DFT results

| Crystal | Symmetry | Case | Functional | Remark | Principal ⁶⁹Ga hyperfine value (smallest in size) [MHz] | Principal ⁶⁹Ga hyperfine value (middle in size) [MHz] | Principal ⁶⁹Ga hyperfine value (largest in size) [MHz] |
|---|---|---|---|---|---|---|---|
| wurtzite gallium(III) nitride | P6_3mc | Be–vacancy complex (BeGa–VGa), charge -1, spin 3/2, about C1 symmetry, nucleus: Ga with 4 N at 1.93 to 1.97 Å, 1.93 Å from the atom with the most spin | HSE | the isotropic part lacks core polarization | -35.6 | -38.8 | -39.9 |